Simulation summary

Compound	Symmetry	System	Method	Remark	net magnetic moment μ [μ_B/atom]
tetragonal CoPt$_2$Ni$_2$	I4mm	-	DFT-PBEsol	-	0.76
orthorhombic TiCu	Pmma	-	hybrid DFT (HSE06)	doubtful: it relaxed to a cell whose proportions differ from the given one's by over 8%	0.60
orthorhombic CuNi$_3$	Fmmm	-	PBEsol+SOC	-	0.36
orthorhombic Zr$_2$VWCo$_2$Si$_4$	C222	-	hybrid DFT (HSE06)	-	0.65
cubic Sc$_3$FeO	Pm$\bar{3}$m	ε$_{biax}$ = -1% in the (111) plane	DFT (r2SCAN)	-	0.23
tetragonal Ti$_6$Mn$_4$FeRu	I4/mmm	-	PBEsol+SOC	-	0.17
tetragonal ScCuMnGe$_2$	I$\bar{4}$m2	-	DFT-PBEsol	-	0.57
rhombohedral Ba$_2$FeAg	R3m	using the Ba$_2$FeLi cell parameters	DFT (r2SCAN)	-	0.00
hexagonal Mo$_2$Co$_3$Ni	P$\bar{6}$m2	-	DFT-PBEsol	doubtful	0.29
wolframite-type nickel molybdate	-	ε$_{biax}$ = +2% in the (010) plane	DFT-PBEsol	not the ground state	0.33
monoclinic Ba$_2$Mn$_2$Ni$_2$Sb$_3$As	C2	-	vdW-DF-cx	-	0.63
orthorhombic Ta$_2$SnVS$_8$	Pmm2	-	HISS	doubtful	0.20